Simulation summary

Compound & System & Method & Remark & Result \\
\hline
the aqueous equilibrium [Fe(C2H8N2)2(H2O)2]³⁺ + C2H8N2 ⇌ [Fe(C2H8N2)3]³⁺ + 2 H2O & ligand, in any protonation state: ethylenediamine & LC-ωPBE-D3(BJ)/SMD//B3LYP-D4 with no outer waters & the same calculation in ωB97M-V/SMD missed its lab check; the method's mean absolute error on like measurements is 10.4 log units & log10 of the stability constant at 25 °C 22.1 \\
aqueous equilibrium [Cd(C6H4O2)(H2O)3] + C6H4O2²⁻ ⇌ [Cd(C6H4O2)2(H2O)2]²⁻ + H2O & ligand, in any protonation state: catecholate & ωB97M-V/SMD//B3LYP-D4 with 12 explicit outer waters & this method missed its lab check; the method's mean absolute error on like measurements is 2.5 log units & log10 of the stability constant at 25 °C 6.9; ΔG°_rxn(25 °C) -39.3 kJ/mol \\
ligand exchange in water (C$_2$H$_8$N$_2$ + [Cr(C$_2$H$_8$N$_2$)(H$_2$O)$_4$]³⁺ ⇌ [Cr(C$_2$H$_8$N$_2$)$_2$(H$_2$O)$_2$]³⁺ + 2 H$_2$O) & ligand, in any protonation state: ethylenediamine & PBE0-D3(BJ)/SMD//B3LYP-D4 with no outer waters & the same calculation in ωB97M-V/SMD missed its lab check; the method's mean absolute error on like measurements is 10.0 log units & log10 of the stability constant at 25 °C 17.5 \\
formation of [Sr(C$_{10}$H$_{12}$N$_2$O$_8$)(H$_2$O)$_3$]²⁻ and 6 H$_2$O from aqueous [Sr(H$_2$O)$_9$]²⁺ and C$_{10}$H$_{12}$N$_2$O$_8$⁴⁻ & ligand, in any protonation state: ethylenediaminetetraacetate & PBE0-D3(BJ)/SMD//B3LYP-D4 with 12 explicit outer waters & the same calculation in ωB97M-V/SMD missed its lab check; the method's mean absolute error on like measurements is 3.3 log units & log10 of the stability constant at 25 °C 22.7 \\
the aqueous equilibrium [Co(C3H4N2)(H2O)5]³⁺ + C3H4N2 ⇌ [Co(C3H4N2)2(H2O)4]³⁺ + H2O & ligand, in any protonation state: pyrazole & r2SCAN-D4/SMD//B3LYP-D4 with no outer waters & the same calculation in ωB97M-V/SMD missed its lab check; the method's mean absolute error on like measurements is 10.1 log units & log10 of the stability constant at 25 °C 7.6 \\
C$_6$H$_5$N$_3$ binding to [Ru(C$_6$H$_5$N$_3$)(H$_2$O)$_5$]³⁺ in water (giving [Ru(C$_6$H$_5$N$_3$)$_2$(H$_2$O)$_4$]³⁺ + H$_2$O) & ligand, in any protonation state: benzotriazole & r2SCAN-D4/SMD//B3LYP-D4 with no outer waters & the same calculation in ωB97M-V/SMD missed its lab check; the method's mean absolute error on like measurements is 10.1 log units & log10 of the stability constant at 25 °C 8.6 \\
C$_3$H$_4$N$_2$ binding to [Rh(H$_2$O)$_6$]³⁺ in water (giving [Rh(C$_3$H$_4$N$_2$)(H$_2$O)$_5$]³⁺ + H$_2$O) & ligand, in any protonation state: imidazole & PBE0-D3(BJ)/SMD//B3LYP-D4 with no outer waters & the same calculation in ωB97M-V/SMD missed its lab check; the method's mean absolute error on like measurements is 10.0 log units & log10 of the stability constant at 25 °C 14.4 \\
the aqueous equilibrium [Bi(C6H4O2)(H2O)3]⁺ + C6H4O2²⁻ ⇌ [Bi(C6H4O2)2]⁻ + 3 H2O & ligand, in any protonation state: catecholate & ωB97M-V/SMD//B3LYP-D4 with no outer waters & this method missed its lab check; the method's mean absolute error on like measurements is 9.3 log units & log10 of the stability constant at 25 °C 31.5; ΔG°_rxn(25 °C) -180.0 kJ/mol \\
C$_2$H$_3$N$_3$ binding to [Au(C$_2$H$_3$N$_3$)(H$_2$O)$_3$]³⁺ in water (giving [Au(C$_2$H$_3$N$_3$)$_2$(H$_2$O)$_2$]³⁺ + H$_2$O) & ligand, in any protonation state: 1,2,4-triazole & DLPNO-CCSD(T)/CBS//B3LYP-D4 plus ωB97M-V/SMD solvation with no outer waters & the same calculation in ωB97M-V/SMD missed its lab check; the method's mean absolute error on like measurements is 9.5 log units & log10 of the stability constant at 25 °C 14.2 \\
the aqueous equilibrium [Fe(C2H8N2)(H2O)4]²⁺ + C2H8N2 ⇌ [Fe(C2H8N2)2(H2O)2]²⁺ + 2 H2O & ligand, in any protonation state: ethylenediamine & r2SCAN-D4/SMD//B3LYP-D4 with 12 explicit outer waters & the same calculation in ωB97M-V/SMD missed its lab check; the method's mean absolute error on like measurements is 2.9 log units; a structure keeps a stray imaginary mode & log10 of the stability constant at 25 °C 6.8 \\
[Cd(H$_2$O)$_7$]²⁺(aq) + Br⁻(aq) ⇌ [CdBr(H$_2$O)$_5$]⁺(aq) + 2 H$_2$O & - & LC-ωPBE-D3(BJ)/SMD//B3LYP-D4 with no outer waters & the same calculation in ωB97M-V/SMD missed its lab check; the method's mean absolute error on like measurements is 10.4 log units & log10 of the stability constant at 25 °C 12.0 \\
reaction of [Fe(C$_2$H$_7$NO)(H$_2$O)$_4$]²⁺ with C$_2$H$_7$NO in water to give [Fe(C$_2$H$_7$NO)$_2$(H$_2$O)$_2$]²⁺ and 2 H$_2$O & ligand, in any protonation state: ethanolamine & ωB97M-V/SMD//B3LYP-D4 with no outer waters & this method missed its lab check; the method's mean absolute error on like measurements is 9.3 log units & log10 of the stability constant at 25 °C 4.8; ΔG°_rxn(25 °C) -27.2 kJ/mol \\
equilibrium between [V(H$_2$O)$_6$]³⁺ + C$_2$H$_4$O$_7$P$_2$⁴⁻ and [V(C$_2$H$_5$O$_7$P$_2$)(OH)(H$_2$O)$_3$]⁻ + 2 H$_2$O in water & ligand, in any protonation state: 1-hydroxyethane-1,1-diphosphonate & PBE0-D3(BJ)/SMD//B3LYP-D4 with no outer waters & the same calculation in ωB97M-V/SMD missed its lab check; the method's mean absolute error on like measurements is 10.0 log units & log10 of the stability constant at 25 °C 54.2 \\
the aqueous equilibrium [Mo(H2O)6]³⁺ + C2H3O2⁻ ⇌ [Mo(C2H3O2)(H2O)5]²⁺ + H2O & ligand, in any protonation state: acetate & PBE0-D3(BJ)/SMD//B3LYP-D4 with no outer waters & the same calculation in ωB97M-V/SMD missed its lab check; the method's mean absolute error on like measurements is 10.0 log units & log10 of the stability constant at 25 °C 14.7 \\
ligand exchange reaction [Mn(C$_2$H$_3$N$_3$)(H$_2$O)$_5$]²⁺ + C$_2$H$_3$N$_3$ → [Mn(C$_2$H$_3$N$_3$)$_2$(H$_2$O)$_4$]²⁺ + H$_2$O in water & ligand, in any protonation state: 1,2,4-triazole & PBE0-D3(BJ)/SMD//B3LYP-D4 with 12 explicit outer waters & the same calculation in ωB97M-V/SMD missed its lab check; the method's mean absolute error on like measurements is 3.3 log units & log10 of the stability constant at 25 °C -0.2 \\
reaction [Co(H$_2$O)$_6$]²⁺ + C$_6$H$_6$NO$_6$³⁻ ⇌ [Co(C$_6$H$_6$NO$_6$)(H$_2$O)$_2$]⁻ + 4 H$_2$O in aqueous solution & ligand, in any protonation state: nitrilotriacetate & r2SCAN-D4/SMD//B3LYP-D4 with 12 explicit outer waters & the same calculation in ωB97M-V/SMD missed its lab check; the method's mean absolute error on like measurements is 2.9 log units & log10 of the stability constant at 25 °C 19.6 \\
the aqueous equilibrium [Au(C2H8N2)(H2O)2]³⁺ + C2H8N2 ⇌ [Au(C2H8N2)2]³⁺ + 2 H2O & ligand, in any protonation state: ethylenediamine & DLPNO-CCSD(T)/CBS//B3LYP-D4 plus ωB97M-V/SMD solvation with no outer waters & the same calculation in ωB97M-V/SMD missed its lab check; the method's mean absolute error on like measurements is 9.5 log units & log10 of the stability constant at 25 °C 40.8 \\
reaction of [Cd(C$_2$H$_7$NO)(H$_2$O)$_4$]²⁺ with C$_2$H$_7$NO in water to give [Cd(C$_2$H$_7$NO)$_2$(H$_2$O)$_2$]²⁺ and 2 H$_2$O & ligand, in any protonation state: ethanolamine & PBE0-D3(BJ)/SMD//B3LYP-D4 with no outer waters & the same calculation in ωB97M-V/SMD missed its lab check; the method's mean absolute error on like measurements is 10.0 log units & log10 of the stability constant at 25 °C 6.3 \\
ligand substitution in water (C$_2$H$_6$O$_7$P$_2$²⁻ + [Ti(H$_2$O)$_6$]³⁺ ⇌ [Ti(C$_2$H$_6$O$_7$P$_2$)(H$_2$O)$_4$]⁺ + 2 H$_2$O) & ligand, in any protonation state: 1-hydroxyethane-1,1-diphosphonate & ωB97M-V/C-PCM//B3LYP-D4 with no outer waters & the same calculation in ωB97M-V/SMD missed its lab check & log10 of the stability constant at 25 °C 37.4 \\
reaction [Ce(H$_2$PO$_4$)(H$_2$O)$_7$]²⁺ + H$_2$PO$_4$⁻ ⇌ [Ce(H$_2$PO$_4$)$_2$(H$_2$O)$_6$]⁺ + H$_2$O in aqueous solution & ligand, in any protonation state: phosphate & LC-ωPBE-D3(BJ)/SMD//B3LYP-D4 with no outer waters & the same calculation in ωB97M-V/SMD missed its lab check; the method's mean absolute error on like measurements is 10.4 log units & log10 of the stability constant at 25 °C 9.1 \\
aqueous-phase ligand substitution [Ru(C$_5$H$_7$O$_2$)(H$_2$O)$_4$]²⁺ + C$_5$H$_7$O$_2$⁻ → [Ru(C$_5$H$_7$O$_2$)$_2$(H$_2$O)$_2$]⁺ + 2 H$_2$O & ligand, in any protonation state: acetylacetonate & PBE0-D3(BJ)/SMD//B3LYP-D4 with 12 explicit outer waters & the same calculation in ωB97M-V/SMD missed its lab check; the method's mean absolute error on like measurements is 3.3 log units & log10 of the stability constant at 25 °C 14.8 \\
ligand exchange [Ag(C$_2$H$_7$NO)(H$_2$O)]⁺ + C$_2$H$_7$NO → [Ag(C$_2$H$_7$NO)$_2$]⁺ + H$_2$O in water & ligand, in any protonation state: ethanolamine & PBE0-D3(BJ)/SMD//B3LYP-D4 with no outer waters & the same calculation in ωB97M-V/SMD missed its lab check; the method's mean absolute error on like measurements is 10.0 log units & log10 of the stability constant at 25 °C 6.8 \\
the aqueous equilibrium [Co(C2H3O2)(H2O)5]²⁺ + C2H3O2⁻ ⇌ [Co(C2H3O2)2(H2O)4]⁺ + H2O & ligand, in any protonation state: acetate & ωB97M-V/C-PCM//B3LYP-D4 with no outer waters & the same calculation in ωB97M-V/SMD missed its lab check & log10 of the stability constant at 25 °C 21.3 \\
reaction of [Hg(C$_3$H$_4$N$_2$)(H$_2$O)$_5$]²⁺ with C$_3$H$_4$N$_2$ in water to give [Hg(C$_3$H$_4$N$_2$)$_2$(H$_2$O)$_2$]²⁺ and 3 H$_2$O & ligand, in any protonation state: imidazole & r2SCAN-D4/SMD//B3LYP-D4 with no outer waters & the same calculation in ωB97M-V/SMD missed its lab check; the method's mean absolute error on like measurements is 10.1 log units & log10 of the stability constant at 25 °C 11.1 \\
the aqueous equilibrium [Ce(H2O)8]³⁺ + C3H6NO3⁻ ⇌ [Ce(C3H6NO3)(H2O)6]²⁺ + 2 H2O & ligand, in any protonation state: L-serinate & ωB97M-V/SMD//B3LYP-D4 with 12 explicit outer waters & this method missed its lab check; the method's mean absolute error on like measurements is 2.5 log units & log10 of the stability constant at 25 °C 6.7; ΔG°_rxn(25 °C) -38.1 kJ/mol \\
the aqueous equilibrium [Hg(C2H3N3)(H2O)5]²⁺ + C2H3N3 ⇌ [Hg(C2H3N3)2(H2O)3]²⁺ + 2 H2O & ligand, in any protonation state: 1,2,4-triazole & LC-ωPBE-D3(BJ)/SMD//B3LYP-D4 with no outer waters & the same calculation in ωB97M-V/SMD missed its lab check; the method's mean absolute error on like measurements is 10.4 log units; a structure keeps a stray imaginary mode & log10 of the stability constant at 25 °C 8.6 \\
the aqueous equilibrium [Fe(NO3)(H2O)5]⁺ + NO3⁻ ⇌ [Fe(NO3)2(H2O)3] + 2 H2O & ligand, in any protonation state: nitrate & PBE0-D3(BJ)/SMD//B3LYP-D4 with no outer waters & the same calculation in ωB97M-V/SMD missed its lab check; the method's mean absolute error on like measurements is 10.0 log units & log10 of the stability constant at 25 °C 2.1 \\
the aqueous equilibrium [Cd(C2H4NO2)(H2O)4]⁺ + C2H4NO2⁻ ⇌ [Cd(C2H4NO2)2(H2O)2] + 2 H2O & ligand, in any protonation state: glycinate & ωB97M-V/SMD//B3LYP-D4 with 12 explicit outer waters & this method missed its lab check; the method's mean absolute error on like measurements is 2.5 log units & log10 of the stability constant at 25 °C 2.4; ΔG°_rxn(25 °C) -13.7 kJ/mol \\
the aqueous equilibrium [Fe(H2O)6]²⁺ + Br⁻ ⇌ [FeBr(H2O)5]⁺ + H2O & - & PBE0-D3(BJ)/SMD//B3LYP-D4 with 12 explicit outer waters & the same calculation in ωB97M-V/SMD missed its lab check; the method's mean absolute error on like measurements is 3.3 log units & log10 of the stability constant at 25 °C 1.1 \\
substitution of C$_3$H$_3$N$_2$⁻ for H$_2$O in aqueous [Ir(H$_2$O)$_6$]³⁺ to form [Ir(C$_3$H$_4$N$_2$)(OH)(H$_2$O)$_4$]²⁺ & ligand, in any protonation state: imidazole & ωB97M-V/SMD//B3LYP-D4 with no outer waters & this method missed its lab check; the method's mean absolute error on like measurements is 9.3 log units & log10 of the stability constant at 25 °C 34.3; ΔG°_rxn(25 °C) -195.9 kJ/mol \\